According to scalar-relativistic r2SCAN, the Se + Ag system (two neutral atoms in free space) (lowest electronic state found, positive when Ag carries the partial positive charge) has a μ(R = 0.7 Å) of -0.18 D, a μ(R = 0.8 Å) of -1.43 D, a μ(R = 0.9 Å) of -0.66 D, a μ(R = 1 Å) of 0.14 D, a μ(R = 1.1 Å) of 0.80 D and a μ(R = 1.2 Å) of 0.41 D.

At the ωB97M-V without VV10//ωB97X-D3(BJ) level, gaseous ScCl3(NHMe2) (name: trichloro(dimethylamine)scandium) shows a permanent dipole moment of 5.94 D.

According to ωB97M-V without VV10//ωB97X-D3(BJ), gaseous GaF (name: gallium monofluoride) has a permanent dipole moment of 2.47 D.

According to PBE0-D3(BJ), gaseous In(guan)3 (guan: N,N'-diisopropyl-2-dimethylamidoguanidinato) has a dipole moment μ of 0.00 D, an energy of the highest occupied molecular orbital of -5.54 eV, a calculated ε_LUMO − ε_HOMO of 5.28 eV, an E_ZPVE of 2285.2 kJ mol⁻¹, a standard-state entropy at 298 K of 1087 J/(mol K) and a strongest IR band position (harmonic) of 1571 cm⁻¹.